crystal; symmetry; case; method; result
C8H14O6; P21; -; r²SCAN+rVV10; calculated band-gap energy 4.5 eV
monoclinic C14H20FNOS; No. 4; -; HSE06; "calculated direct gap E_g^dir 4.83 eV; calculated E_g (with SOC) 4.81 eV"
SrLaSn6; P4/mmm; 119Sn Mössbauer spectrum; r2SCAN; site-averaged isomer shift δ_IS (CaSnO3 or SnO2 reference) 2.54 mm/s
rhombohedral Rb3Ce3ThSe8; No. 166; -; r²SCAN+rVV10; "Th NQCC (absolute value) 944 MHz; highest Th NQR frequency 283 MHz"
hexagonal Ca3PdSn3Bi2; No. 189; -; r²SCAN+rVV10; DOS at the Fermi level 0.42 per eV per atom
trigonal RbCdUBr6; No. 163; -; r²SCAN+U; magnetisation μ_0M 0.098 T
trigonal La6Ir2Pt; No. 162; -; r2SCAN; "width of the hyperbolic region 0.00 eV; interband ε_2 averaged over 800–2500 nm 35"
monoclinic Li2Cu2IrO6; No. 12; -; r2SCAN; V/N 10 Å³/atom
orthorhombic Mg6NiAg5; No. 71; -; r2SCAN; "elastic shear modulus 32.2 GPa; Young's modulus 84.3 GPa; Poisson ratio (ν) 0.31; density 5.94 g/cm³; bulk modulus B 73.8 GPa; elastic anisotropy index Aᵁ 2.6"
orthorhombic FeVTe2; No. 53; -; r²SCAN+rVV10; "average QTAIM atomic volume of Fe 12.8 Å^3; average QTAIM atomic volume of V 12.1 Å^3; average QTAIM atomic volume of Te 35.0 Å^3"
rhombohedral thallium monosulfide; No. 166; -; r²SCAN+rVV10; "occupation n_6s per Tl atom 1.5; centroid of the occupied Tl 6s PDOS (E_F = 0) -5.43 eV; occupation n_6p per Tl atom 1.2; occupation n_3p per S atom 4.5; centroid of the occupied S 3p PDOS (E_F = 0) -2.74 eV"
C5H5N6NaO; P21/c; -; r²SCAN+rVV10; "mean Bader charge on sodium atoms 0.88 e; mean Bader charge on carbon atoms 0.66 e; mean Bader charge on oxygen atoms -1.26 e; mean Bader charge on nitrogen atoms -0.75 e; mean Bader charge on hydrogen atoms 0.31 e"